Sn substituting for Sb (next to 2 Se and 4 Te) in Ge2Sb2SeTe4 (Cm) (1 in 8) was studied in hybrid DFT (HSE06) (remark: doubtful: it includes the strain energy of another functional's geometry), where its substitutional energy equals -0.24 eV.
The point defect Re_Ga (site 2 of 2) in monoclinic Ga2S3 (1/12 substitution) was studied in hybrid DFT (HSE06), where its substitutional energy equals 3.37 eV.
The point defect P_O in MgHOF (Pnma) (1/8 substitution) was studied in DFT (LDA) (remark: doubtful: it includes the strain energy of another functional's geometry), where its substitutional energy equals 8.01 eV.
Ge substituting for Sb (site 1 of 2) in In2AsSb (P1) (1 in 8) was studied in TM (remark: doubtful: it includes the strain energy of another functional's geometry), where its substitutional energy equals 0.79 eV.
The point defect Cu_Sn in rock-salt SnSe (Fm-3m) (1/16 substitution) was studied in hybrid DFT (HSE06) (remark: doubtful: it includes the strain energy of another functional's geometry), where its substitutional energy equals 0.40 eV.
N substituting for S (5-fold site) in Mn2SnS4 (Cmmm) (1 in 16) was studied in DFT-PBEsol, where its substitutional energy equals 1.63 eV.
Ga substituting for Zn (site 1 of 2) in MgZn4O5 (Immm) (1 in 20) was studied in DFT (r2SCAN), where its substitutional energy equals 0.69 eV.
Within optPBE-vdW, the point defect Se_Ge in CdGeP2 chalcopyrite (1/8 substitution) is found to have a substitutional energy of 2.19 eV.
Within DFT (r2SCAN), the point defect Cd_Al (next to 10 Al and 3 Co) in Co-Al compound Co2Al5 (P63/mmc) (1/20 substitution) is found to have a substitutional energy of 1.23 eV.
The point defect Cl_O (site 3 of 3) in GeS2O8 (C2/m) (1/24 substitution) was studied in HSE06+D3(BJ), where its substitutional energy equals 2.89 eV.
Within DFT-PBEsol, the point defect P_O (3-fold site) in M-fergusonite NbLuO4 (1/16 substitution) is found to have a substitutional energy of 7.55 eV.
The point defect Sb_Cu in wurtz-stannite ZnCu2SiS4 (1/8 substitution) was studied in SevenNet-0 (machine-learned potential), where its substitutional energy equals 1.93 eV.